DFT results

When Sc at the (10-12)[1-210] symmetric tilt grain boundary in hcp Ru (one solute atom per 0.69 nm²) is calculated with r²SCAN (remark: not checked against measurements), the surface segregation energy from a substitutional site in bulk Ru, solute left at its as-cleaved site (negative if bound) is -1.17 eV.